1. GaN, B_{Ga}–Sc_{Ga} complex, charge 0, Cs symmetry, local vibrational mode: the 5th highest of 6, in a phonon gap: DFT-r2SCAN normalized kinetic energy distribution (KED) weight in the mode for a neighboring N atom 1.75 Å away from the defect's B 0.42, normalized kinetic energy distribution (KED) weight in the mode for a neighboring N atom 1.61 Å away from the defect's B 0.18, kinetic energy distribution (KED) fraction for the B atom in the defect 0.11, normalized kinetic energy distribution (KED) weight in the mode for a neighboring N atom 1.64 Å away from the defect's B 0.05, normalized kinetic energy distribution (KED) weight in the mode for a neighboring N atom 1.65 Å away from the defect's B 0.04